PBE predicts that SrCaVTaO6 in Pmmm has a density of states within about 0.4 eV of the Fermi level of 0.232 states/eV per atom, a spin polarisation near the Fermi level of 67.28 % and a largest spin moment on one atom of 1.652 μB.
PBEsol gives Sb substituting for Ir in IrO2 in P42/mnm (1 in 8) a density of states within about 0.4 eV of the Fermi level of 0.422 states/eV per atom.
r2SCAN+SOC gives LaIrGe3 in I4mm a density of states within about 0.4 eV of the Fermi level of 0.292 states/eV per atom.
PBEsol predicts that P substituting for As in Cu4SbAs in P4mm (1 in 4) has a density of states within about 0.4 eV of the Fermi level of 0.294 states/eV per atom.